When the SiO2/4H-SiC(1-100) interface with one nearby Si atom replaced by C (1.3 Å into the 4H-SiC from interface 2, at a site bonded to 3 C + 1 O) is calculated with TASK (remark: one site in one model; shallow levels aren't counted), the lowest-energy charge state throughout the 4H-SiC gap is 0.00 e.